Calculated properties

DFT-PBEsol gives CsBaCO3F [P-6m2] a G_VRH of 17.34 GPa, a modulus of elasticity (Hill average) of 45.68 GPa, an elastic constant C11 of 71.74 GPa, an elastic constant C12 of 34.04 GPa, an elastic constant C13 of 20.93 GPa and an elastic constant C33 of 79.48 GPa.
DFT (r2SCAN) gives Sr2AuP [R3m] (remark: doubtful) a hole effective mass m_h* harmonically averaged over directions of 1.656 m0.
r2SCAN+D3(BJ) gives Y3BiSe4F4 [P3m1] an average volume per atom of 19.1 Å³ per atom.
PET-OMAD-S (machine-learned potential) gives HfZrB2 [Amm2] a B_0 of 167 GPa.